First-principles data

Q: What does ωB97X-D3(BJ) give for the encounter complex of IrF6 and (CH3)3CNH2 in the gas-phase protolysis yielding Ir((CH3)3CNH)F5 and HF (quartet)?
A: The iridium–fluorine distance for the bond that the reaction cleaves is 1.95 angstrom, the Ir–F Mayer BO (bond cleaved in the reaction) is 0.61, the hydrogen–nitrogen distance for the bond that the reaction cleaves is 1.05 angstrom, the H–N Mayer BO (bond cleaved in the reaction) is 0.87, the Ir–N distance (bond formed in the reaction) is 3.31 angstrom and the MBO(Ir–N) for the bond formed during the reaction is 0.02.

Task: estimate the ωB97X-D3(BJ) result for the product adduct in the gas-phase ligand-exchange reaction of IrF6 with AlH3 to give IrHF5 and AlH2F (quartet) (remark: a structure keeps a stray imaginary mode).
Answer: iridium–fluorine distance for the bond that the reaction cleaves 4.00 angstrom, Ir–F Mayer BO (bond cleaved in the reaction) 0.00, aluminum–hydrogen distance for the bond that the reaction cleaves 4.30 angstrom, Al–H Mayer BO (bond cleaved in the reaction) 0.00, Ir–H distance (bond formed in the reaction) 1.54 angstrom and MBO(Ir–H) for the bond formed during the reaction 0.94

Q: What does ωB97X-D3(BJ) give for the gas-phase protolysis IrF6 + CH3OH → Ir(CH3O)F5 + HF?
A: The r(Ir–F) of the reacting bond in the first reactant is 1.83 angstrom, the Ir-F Mayer BO (reacting bond, reactant 1) is 0.96, the atomic charge of Ir in the first reactant from Hirshfeld population analysis is 0.87 e, the d(H–O) of the reacting bond in the second reactant is 0.96 angstrom and the Mayer bond index for the H-O bond that reacts in the second reactant is 0.98.

Task: estimate the ωB97X-D3(BJ) result for gaseous IrF⁻ (quartet, anion of: iridium monofluoride).
Answer: Ir–F distance 2.014 angstrom

Q: What does ωB97X-D3(BJ) give for the IrF6 + Al(C2H5)3 → Ir(C2H5)F5 + Al(C2H5)2F ligand-exchange transition state in the gas phase (quartet path, step 1 of 2)?
A: The iridium–fluorine distance for the bond that the reaction cleaves is 2.01 angstrom, the Ir–F Mayer BO (bond cleaved in the reaction) is 0.40, the aluminum–carbon distance for the bond that the reaction cleaves is 2.29 angstrom, the Al–C Mayer BO (bond cleaved in the reaction) is 0.52, the Ir–C distance (bond formed in the reaction) is 4.32 angstrom and the MBO(Ir–C) for the bond formed during the reaction is 0.00.

Q: What does ωB97X-D3(BJ) give for gaseous IrF2⁺ (quintet, cation of: iridium difluoride)?
A: The center–ligand internuclear distance R(Ir–F) is 1.810 angstrom and the θ_F-Ir-F is 180 deg.

Task: estimate the ωB97X-D3(BJ) result for the exchange reaction IrF6(g) + AlH(CH3)2(g) → IrHF5(g) + Al(CH3)2F(g).
Answer: r(Ir–F) of the reacting bond in the first reactant 1.83 angstrom, Ir-F Mayer BO (reacting bond, reactant 1) 0.96, atomic charge of Ir in the first reactant from Hirshfeld population analysis 0.87 e, d(Al–H) of the reacting bond in the second reactant 1.59 angstrom, Mayer bond index for the Al-H bond that reacts in the second reactant 0.94 and Hirshfeld (stockholder) charge of aluminum in the second reactant 0.55 e

Q: What does ωB97X-D3(BJ) give for the intermediate complex on the reactant side of the transition state for the gas-phase insertion IrF6 + SiCl2 → Ir(SiCl2F)F5 (quartet)?
A: The iridium–fluorine distance for the bond that the reaction cleaves is 2.10 angstrom, the Ir–F Mayer BO (bond cleaved in the reaction) is 0.29, the Ir–Si distance (bond formed in the reaction) is 3.26 angstrom, the MBO(Ir–Si) for the bond formed during the reaction is 0.00, the Si–F distance (bond formed in the reaction) is 1.71 angstrom and the MBO(Si–F) for the bond formed during the reaction is 0.78.

Task: estimate the ωB97X-D3(BJ) result for gaseous IrF4 (name: iridium tetrafluoride).
Answer: center–ligand internuclear distance R(Ir–F) 1.836 angstrom, smallest F–Ir–F bond angle 90 deg and maximum F-Ir-F angle 180 deg

Task: estimate the ωB97X-D3(BJ) result for the initial complex of IrF6 with Al(CH3)2Cl on the gas-phase ligand-exchange pathway to IrClF5 + Al(CH3)2F (quartet).
Answer: iridium–fluorine distance for the bond that the reaction cleaves 2.06 angstrom, Ir–F Mayer BO (bond cleaved in the reaction) 0.32, aluminum–chlorine distance for the bond that the reaction cleaves 2.09 angstrom, Al–Cl Mayer BO (bond cleaved in the reaction) 1.23, Ir–Cl distance (bond formed in the reaction) 5.10 angstrom and MBO(Ir–Cl) for the bond formed during the reaction 0.00

Q: What does ωB97X-D3(BJ) give for gaseous IrF2Cl⁻ (doublet, anion of: chlorodifluoroiridium) (remark: a ground state's spin is unsure)?
A: The center–ligand internuclear distance R(Ir–F) is 1.940 angstrom, the Ir–Cl distance is 2.247 angstrom, the Cl–Ir–F angle is 94 deg and the θ_F-Ir-F is 172 deg.

Q: What does ωB97X-D3(BJ) give for gaseous IrFCl2⁺ (doublet, cation of: dichlorofluoroiridium) (remark: a ground state's spin is unsure)?
A: The Ir–F distance is 1.772 angstrom, the length of the shortest bond between central Ir and ligand Cl is 2.086 angstrom, the longest Ir–Cl distance from the central atom to a ligand is 2.112 angstrom, the θ_Cl-Ir-Cl is 109 deg, the smallest Cl–Ir–F bond angle is 118 deg and the widest Cl–Ir–F angle is 133 deg.

Task: estimate the ωB97X-D3(BJ) result for gaseous IrF(CO)2 (name: dicarbonylfluoroiridium).
Answer: Ir–F distance 1.900 angstrom, center–ligand internuclear distance R(Ir–C) 1.816 angstrom, θ_C-Ir-C 81 deg, smallest C–Ir–F bond angle 138 deg and widest C–Ir–F angle 141 deg

Q: What does ωB97X-D3(BJ) give for gaseous IrF(CO)3⁺ (doublet, cation of: tricarbonylfluoroiridium)?
A: The Ir–F distance is 1.916 angstrom, the length of the shortest bond between central Ir and ligand C is 1.939 angstrom, the longest Ir–C distance from the central atom to a ligand is 2.006 angstrom, the smallest C–Ir–C bond angle is 93 deg, the maximum C-Ir-C angle is 174 deg and the smallest C–Ir–F bond angle is 87 deg.

Task: estimate the ωB97X-D3(BJ) result for gaseous IrF(CO)2⁻ (doublet, anion of: dicarbonylfluoroiridium).
Answer: Ir–F distance 2.010 angstrom, length of the shortest bond between central Ir and ligand C 1.811 angstrom, longest Ir–C distance from the central atom to a ligand 1.830 angstrom, θ_C-Ir-C 93 deg, smallest C–Ir–F bond angle 115 deg and widest C–Ir–F angle 152 deg

Q: What does ωB97X-D3(BJ) give for the product adduct in the gas-phase ligand-exchange reaction of IrF6 with SiH2Cl2 to give IrClF5 and SiH2ClF (quartet)?
A: The iridium–fluorine distance for the bond that the reaction cleaves is 3.94 angstrom, the Ir–F Mayer BO (bond cleaved in the reaction) is 0.00, the silicon–chlorine distance for the bond that the reaction cleaves is 3.32 angstrom, the Si–Cl Mayer BO (bond cleaved in the reaction) is 0.07, the Ir–Cl distance (bond formed in the reaction) is 2.32 angstrom and the MBO(Ir–Cl) for the bond formed during the reaction is 0.72.